Relaxed structures from a DFT study of RuO4 adsorbed on fluorinated rutile TiO2(110), with 5.2 terminal F and 5.2 bridging F per nm²

They can include metastable forms and reference structures, such as a clean host or a free molecule. Learned potentials proposed many of the starting structures, and made any amorphous part.

A slab (F12H12O76RuTi36), relaxed in r2SCAN+rVV10 with the first 54 atoms held:
137
Lattice="10.9719 0 0 3.3121 10.4601 0 0 0 28" pbc="T T F"
H 0.694 0.504 5
H 3.074 2.247 5
H 5.455 3.991 5
H 7.835 5.734 5
H 10.216 7.477 5
H 12.597 9.221 5
H 6.2 1.511 5.433
O 2.484 1.582 5.391
O 4.865 3.325 5.391
H 8.581 3.255 5.433
H 10.962 4.998 5.433
O 7.245 5.068 5.391
H 2.371 6.741 5.433
O 9.626 6.812 5.391
H 4.751 8.485 5.433
O 12.007 8.555 5.391
H 7.132 10.228 5.433
O 3.415 10.299 5.391
O 6.676 0.872 6.001
O 9.057 2.615 6.001
O 11.438 4.358 6.001
O 2.846 6.102 6.001
O 5.227 7.845 6.001
O 7.608 9.588 6.001
Ti 0 0 7.27
Ti 5.486 0 7.27
O 9.032 0.152 7.27
O 4.321 1.591 7.27
Ti 2.381 1.743 7.27
Ti 7.867 1.743 7.27
O 11.413 1.895 7.27
O 6.701 3.335 7.27
Ti 4.761 3.487 7.27
Ti 10.247 3.487 7.27
O 2.821 3.639 7.27
O 9.082 5.078 7.27
Ti 1.656 5.23 7.27
Ti 7.142 5.23 7.27
O 5.202 5.382 7.27
O 11.463 6.821 7.27
Ti 4.037 6.973 7.27
Ti 9.523 6.973 7.27
O 7.583 7.125 7.27
O 2.871 8.565 7.27
Ti 6.417 8.717 7.27
Ti 11.903 8.717 7.27
O 9.963 8.869 7.27
O 5.252 10.308 7.27
O 6.676 0.872 8.538
O 9.057 2.615 8.538
O 11.438 4.358 8.538
O 2.846 6.102 8.538
O 5.227 7.845 8.538
O 7.608 9.588 8.538
O 2.405 1.736 9.28
O 4.784 3.479 9.28
O 7.166 5.223 9.28
O 9.547 6.966 9.279
O 11.927 8.71 9.28
O 3.337 10.454 9.279
O 8.619 0.723 10.532
Ti 6.669 0.847 10.499
O 4.759 0.998 10.542
O 10.999 2.466 10.532
Ti 9.05 2.591 10.499
O 7.14 2.741 10.542
O 2.408 4.209 10.532
Ti 11.431 4.334 10.498
O 9.521 4.485 10.542
O 4.789 5.953 10.532
Ti 2.839 6.079 10.499
O 11.901 6.228 10.542
O 7.169 7.696 10.533
Ti 5.221 7.821 10.499
O 3.31 7.972 10.542
O 9.55 9.439 10.532
Ti 7.6 9.566 10.502
O 5.691 9.715 10.543
Ti 1.148 0.818 10.569
Ti 3.535 2.568 10.568
Ti 5.914 4.308 10.578
Ti 8.293 6.051 10.573
Ti 10.673 7.794 10.571
Ti 13.053 9.536 10.579
O 2.398 1.734 11.823
O 4.778 3.475 11.822
O 7.158 5.218 11.822
O 9.538 6.964 11.821
O 11.92 8.706 11.823
O 3.33 10.449 11.822
O 6.691 0.859 12.521
O 9.071 2.603 12.52
O 11.453 4.346 12.52
O 2.86 6.09 12.52
O 5.242 7.833 12.52
O 7.622 9.576 12.523
Ti 7.931 1.662 13.712
Ti 10.311 3.405 13.712
Ti 1.72 5.149 13.712
Ti 4.1 6.893 13.712
Ti 6.481 8.632 13.716
Ti 8.864 10.379 13.718
O 9.03 0.167 13.772
O 4.354 1.552 13.813
O 11.406 1.91 13.765
O 6.735 3.295 13.809
O 2.82 3.656 13.765
O 9.117 5.039 13.804
O 5.199 5.397 13.772
O 11.498 6.783 13.806
O 7.578 7.138 13.771
O 2.909 8.528 13.809
O 9.963 8.885 13.773
O 5.29 10.271 13.812
Ti 2.437 1.674 13.877
Ti 4.816 3.421 13.911
Ti 7.197 5.161 13.906
Ti 9.579 6.904 13.901
Ti 11.959 8.649 13.906
Ti 3.367 10.394 13.911
F 6.703 0.853 15.017
F 9.075 2.599 15.018
F 11.456 4.34 15.018
F 2.864 6.084 15.018
F 5.244 7.821 15.016
F 7.638 9.554 15.016
F 2.345 1.803 15.64
F 10.944 0.047 15.659
F 4.734 3.536 15.659
F 7.129 5.263 15.657
F 9.503 7.01 15.652
F 11.889 8.749 15.657
O 4.694 0.93 17.17
O 5.781 9.765 17.178
Ru 3.382 0.395 18.082
O 2.432 1.697 18.554
O 7.269 10.075 19.455

A slab (F12H12O76RuTi36), relaxed in r2SCAN+rVV10 with the first 54 atoms held:
137
Lattice="10.9719 0 0 3.3121 10.4601 0 0 0 28" pbc="T T F"
H 0.694 0.504 5
H 3.074 2.247 5
H 5.455 3.991 5
H 7.835 5.734 5
H 10.216 7.477 5
H 12.597 9.221 5
H 6.2 1.511 5.433
O 2.484 1.582 5.391
O 4.865 3.325 5.391
H 8.581 3.255 5.433
H 10.962 4.998 5.433
O 7.245 5.068 5.391
H 2.371 6.741 5.433
O 9.626 6.812 5.391
H 4.751 8.485 5.433
O 12.007 8.555 5.391
H 7.132 10.228 5.433
O 3.415 10.299 5.391
O 6.676 0.872 6.001
O 9.057 2.615 6.001
O 11.438 4.358 6.001
O 2.846 6.102 6.001
O 5.227 7.845 6.001
O 7.608 9.588 6.001
Ti 0 0 7.27
Ti 5.486 0 7.27
O 9.032 0.152 7.27
O 4.321 1.591 7.27
Ti 2.381 1.743 7.27
Ti 7.867 1.743 7.27
O 11.413 1.895 7.27
O 6.701 3.335 7.27
Ti 4.761 3.487 7.27
Ti 10.247 3.487 7.27
O 2.821 3.639 7.27
O 9.082 5.078 7.27
Ti 1.656 5.23 7.27
Ti 7.142 5.23 7.27
O 5.202 5.382 7.27
O 11.463 6.821 7.27
Ti 4.037 6.973 7.27
Ti 9.523 6.973 7.27
O 7.583 7.125 7.27
O 2.871 8.565 7.27
Ti 6.417 8.717 7.27
Ti 11.903 8.717 7.27
O 9.963 8.869 7.27
O 5.252 10.308 7.27
O 6.676 0.872 8.538
O 9.057 2.615 8.538
O 11.438 4.358 8.538
O 2.846 6.102 8.538
O 5.227 7.845 8.538
O 7.608 9.588 8.538
O 2.404 1.737 9.279
O 4.783 3.478 9.281
O 7.166 5.224 9.279
O 9.546 6.966 9.28
O 11.927 8.71 9.28
O 3.336 10.453 9.28
O 8.618 0.724 10.533
Ti 6.679 0.851 10.499
O 4.759 1 10.541
O 10.999 2.467 10.532
Ti 9.056 2.599 10.499
O 7.14 2.743 10.54
O 2.408 4.211 10.532
Ti 11.441 4.337 10.499
O 9.521 4.486 10.541
O 4.788 5.954 10.532
Ti 2.845 6.087 10.498
O 11.901 6.23 10.54
O 7.169 7.698 10.533
Ti 5.23 7.824 10.499
O 3.31 7.973 10.541
O 9.55 9.441 10.533
Ti 7.606 9.573 10.502
O 5.691 9.717 10.54
Ti 1.154 0.825 10.572
Ti 3.543 2.574 10.562
Ti 5.92 4.315 10.583
Ti 8.3 6.057 10.567
Ti 10.68 7.801 10.575
Ti 13.06 9.543 10.574
O 2.396 1.736 11.822
O 4.775 3.48 11.821
O 7.155 5.222 11.82
O 9.536 6.968 11.82
O 11.918 8.71 11.821
O 3.327 10.454 11.82
O 6.687 0.865 12.521
O 9.067 2.61 12.52
O 11.449 4.353 12.52
O 2.857 6.097 12.52
O 5.239 7.839 12.521
O 7.617 9.585 12.523
Ti 5.449 0.061 13.717
Ti 7.831 1.799 13.712
Ti 10.208 3.548 13.712
Ti 12.589 5.292 13.712
Ti 4.002 7.029 13.711
Ti 6.377 8.776 13.718
O 9.026 0.172 13.797
O 4.354 1.559 13.785
O 11.404 1.916 13.79
O 6.731 3.3 13.782
O 2.815 3.661 13.791
O 9.114 5.046 13.776
O 5.195 5.402 13.797
O 11.495 6.789 13.776
O 7.575 7.144 13.797
O 2.907 8.534 13.782
O 9.959 8.89 13.797
O 5.284 10.275 13.785
Ti 10.945 0.044 13.911
Ti 2.345 1.801 13.873
Ti 4.735 3.531 13.911
Ti 7.113 5.278 13.903
Ti 9.491 7.025 13.899
Ti 11.875 8.765 13.904
F 6.697 0.864 15.016
F 9.069 2.611 15.018
F 11.448 4.353 15.018
F 2.856 6.096 15.018
F 5.238 7.83 15.016
F 7.632 9.565 15.014
F 2.403 1.724 15.641
F 4.783 3.47 15.663
F 7.179 5.193 15.655
F 9.557 6.938 15.652
F 11.94 8.678 15.655
F 3.334 10.444 15.662
O 4.732 0.878 17.209
O 5.82 9.711 17.212
Ru 3.406 0.359 18.109
O 2.448 1.669 18.543
O 7.271 10.065 19.506

A slab (F12H12O76RuTi36), relaxed in r2SCAN+rVV10 with the first 54 atoms held:
137
Lattice="10.9719 0 0 3.3121 10.4601 0 0 0 28" pbc="T T F"
H 0.694 0.504 5
H 3.074 2.247 5
H 5.455 3.991 5
H 7.835 5.734 5
H 10.216 7.477 5
H 12.597 9.221 5
H 6.2 1.511 5.433
O 2.484 1.582 5.391
O 4.865 3.325 5.391
H 8.581 3.255 5.433
H 10.962 4.998 5.433
O 7.245 5.068 5.391
H 2.371 6.741 5.433
O 9.626 6.812 5.391
H 4.751 8.485 5.433
O 12.007 8.555 5.391
H 7.132 10.228 5.433
O 3.415 10.299 5.391
O 6.676 0.872 6.001
O 9.057 2.615 6.001
O 11.438 4.358 6.001
O 2.846 6.102 6.001
O 5.227 7.845 6.001
O 7.608 9.588 6.001
Ti 0 0 7.27
Ti 5.486 0 7.27
O 9.032 0.152 7.27
O 4.321 1.591 7.27
Ti 2.381 1.743 7.27
Ti 7.867 1.743 7.27
O 11.413 1.895 7.27
O 6.701 3.335 7.27
Ti 4.761 3.487 7.27
Ti 10.247 3.487 7.27
O 2.821 3.639 7.27
O 9.082 5.078 7.27
Ti 1.656 5.23 7.27
Ti 7.142 5.23 7.27
O 5.202 5.382 7.27
O 11.463 6.821 7.27
Ti 4.037 6.973 7.27
Ti 9.523 6.973 7.27
O 7.583 7.125 7.27
O 2.871 8.565 7.27
Ti 6.417 8.717 7.27
Ti 11.903 8.717 7.27
O 9.963 8.869 7.27
O 5.252 10.308 7.27
O 6.676 0.872 8.538
O 9.057 2.615 8.538
O 11.438 4.358 8.538
O 2.846 6.102 8.538
O 5.227 7.845 8.538
O 7.608 9.588 8.538
O 2.405 1.736 9.28
O 4.783 3.478 9.281
O 7.166 5.223 9.28
O 9.546 6.965 9.28
O 11.927 8.71 9.28
O 3.336 10.453 9.28
O 8.619 0.723 10.532
Ti 6.678 0.853 10.499
O 4.76 0.998 10.542
O 11 2.466 10.531
Ti 9.057 2.599 10.499
O 7.14 2.742 10.541
O 2.409 4.21 10.531
Ti 11.44 4.339 10.499
O 9.521 4.485 10.541
O 4.789 5.953 10.532
Ti 2.846 6.086 10.499
O 11.901 6.229 10.541
O 7.17 7.697 10.532
Ti 5.23 7.826 10.499
O 3.311 7.972 10.541
O 9.55 9.44 10.532
Ti 7.607 9.572 10.502
O 5.692 9.716 10.542
Ti 1.154 0.824 10.572
Ti 3.543 2.573 10.562
Ti 5.921 4.314 10.583
Ti 8.3 6.056 10.568
Ti 10.68 7.8 10.574
Ti 13.06 9.541 10.575
O 2.398 1.734 11.822
O 4.779 3.475 11.822
O 7.158 5.218 11.82
O 9.539 6.964 11.821
O 11.921 8.706 11.821
O 3.33 10.449 11.821
O 6.692 0.859 12.52
O 9.071 2.603 12.519
O 11.454 4.346 12.52
O 2.861 6.091 12.519
O 5.243 7.833 12.52
O 7.623 9.576 12.523
Ti 7.933 1.661 13.712
Ti 10.314 3.403 13.711
Ti 1.723 5.146 13.712
Ti 4.103 6.891 13.711
Ti 6.484 8.631 13.717
Ti 8.867 10.377 13.715
O 9.03 0.166 13.77
O 4.356 1.551 13.812
O 11.407 1.908 13.762
O 6.736 3.295 13.808
O 2.822 3.656 13.763
O 9.118 5.039 13.803
O 5.2 5.395 13.77
O 11.499 6.782 13.804
O 7.579 7.137 13.77
O 2.909 8.527 13.808
O 9.964 8.883 13.77
O 5.29 10.27 13.811
Ti 2.439 1.671 13.872
Ti 4.817 3.418 13.91
Ti 7.199 5.159 13.904
Ti 9.581 6.902 13.899
Ti 11.961 8.647 13.905
Ti 3.368 10.391 13.909
F 6.705 0.851 15.016
F 9.079 2.597 15.018
F 11.459 4.338 15.017
F 2.866 6.082 15.018
F 5.247 7.818 15.016
F 7.641 9.552 15.015
F 2.345 1.804 15.635
F 10.945 0.048 15.657
F 4.736 3.534 15.658
F 7.129 5.26 15.655
F 9.505 7.008 15.65
F 11.89 8.747 15.655
O 4.682 0.934 17.174
O 5.772 9.765 17.168
Ru 3.365 0.397 18.077
O 2.411 1.698 18.544
O 7.245 10.078 19.454

A slab (F12H12O76RuTi36), relaxed in r2SCAN+rVV10 with the first 54 atoms held:
137
Lattice="10.9719 0 0 3.3121 10.4601 0 0 0 28" pbc="T T F"
H 0.694 0.504 5
H 3.074 2.247 5
H 5.455 3.991 5
H 7.835 5.734 5
H 10.216 7.477 5
H 12.597 9.221 5
H 6.2 1.511 5.433
O 2.484 1.582 5.391
O 4.865 3.325 5.391
H 8.581 3.255 5.433
H 10.962 4.998 5.433
O 7.245 5.068 5.391
H 2.371 6.741 5.433
O 9.626 6.812 5.391
H 4.751 8.485 5.433
O 12.007 8.555 5.391
H 7.132 10.228 5.433
O 3.415 10.299 5.391
O 6.676 0.872 6.001
O 9.057 2.615 6.001
O 11.438 4.358 6.001
O 2.846 6.102 6.001
O 5.227 7.845 6.001
O 7.608 9.588 6.001
Ti 0 0 7.27
Ti 5.486 0 7.27
O 9.032 0.152 7.27
O 4.321 1.591 7.27
Ti 2.381 1.743 7.27
Ti 7.867 1.743 7.27
O 11.413 1.895 7.27
O 6.701 3.335 7.27
Ti 4.761 3.487 7.27
Ti 10.247 3.487 7.27
O 2.821 3.639 7.27
O 9.082 5.078 7.27
Ti 1.656 5.23 7.27
Ti 7.142 5.23 7.27
O 5.202 5.382 7.27
O 11.463 6.821 7.27
Ti 4.037 6.973 7.27
Ti 9.523 6.973 7.27
O 7.583 7.125 7.27
O 2.871 8.565 7.27
Ti 6.417 8.717 7.27
Ti 11.903 8.717 7.27
O 9.963 8.869 7.27
O 5.252 10.308 7.27
O 6.676 0.872 8.538
O 9.057 2.615 8.538
O 11.438 4.358 8.538
O 2.846 6.102 8.538
O 5.227 7.845 8.538
O 7.608 9.588 8.538
O 2.407 1.733 9.279
O 4.787 3.476 9.279
O 7.168 5.22 9.28
O 9.549 6.963 9.28
O 11.929 8.707 9.28
O 3.337 10.449 9.28
O 8.619 0.722 10.528
Ti 6.678 0.852 10.498
O 4.76 0.997 10.546
O 11 2.466 10.527
Ti 9.061 2.593 10.497
O 7.142 2.741 10.546
O 2.409 4.209 10.527
Ti 11.439 4.338 10.499
O 9.522 4.484 10.546
O 4.79 5.952 10.527
Ti 2.849 6.079 10.498
O 11.903 6.228 10.546
O 7.17 7.695 10.527
Ti 5.228 7.825 10.499
O 3.311 7.971 10.546
O 9.551 9.439 10.527
Ti 7.611 9.565 10.497
O 5.692 9.714 10.546
Ti 1.156 0.823 10.577
Ti 3.537 2.566 10.571
Ti 5.918 4.31 10.573
Ti 8.299 6.053 10.574
Ti 10.678 7.796 10.574
Ti 13.061 9.541 10.571
O 2.391 1.739 11.82
O 4.774 3.482 11.82
O 7.154 5.227 11.821
O 9.534 6.971 11.822
O 11.916 8.713 11.824
O 3.323 10.457 11.822
O 6.699 0.849 12.522
O 9.08 2.595 12.52
O 11.459 4.337 12.521
O 2.868 6.082 12.52
O 5.249 7.825 12.521
O 7.629 9.566 12.52
Ti 5.448 0.05 13.707
Ti 7.837 1.8 13.706
Ti 10.214 3.543 13.715
Ti 12.595 5.284 13.71
Ti 4.003 7.027 13.71
Ti 6.38 8.771 13.715
O 9.028 0.163 13.824
O 4.357 1.55 13.762
O 11.41 1.908 13.816
O 6.74 3.296 13.762
O 2.82 3.651 13.81
O 9.119 5.037 13.763
O 5.201 5.394 13.81
O 11.499 6.778 13.759
O 7.582 7.139 13.816
O 2.912 8.525 13.759
O 9.964 8.883 13.824
O 5.29 10.268 13.763
Ti 10.947 0.043 13.909
Ti 2.356 1.787 13.904
Ti 4.739 3.526 13.902
Ti 7.116 5.273 13.904
Ti 9.498 7.015 13.908
Ti 11.882 8.755 13.898
F 6.672 0.888 15.017
F 9.065 2.616 15.017
F 11.45 4.354 15.02
F 2.856 6.097 15.018
F 5.237 7.839 15.02
F 7.613 9.587 15.017
F 11.985 8.617 15.648
F 2.438 1.679 15.654
F 4.818 3.421 15.651
F 7.197 5.163 15.654
F 9.588 6.886 15.654
F 3.386 10.38 15.655
O 8.565 0.631 17.198
O 9.653 9.464 17.191
Ru 7.117 0.273 17.981
O 6.124 1.63 17.964
O 10.747 10.29 19.571
